Calculations on K2ThSb2O6 (P-3m1) with r²SCAN+rVV10 yield an E_above_hull of 85 meV atom⁻¹, a cohesive energy Ec of 5.11 eV/atom, a ρ_calc of 4.66 g/cm³ and a SOC-corrected formation energy of -2.303 eV/atom.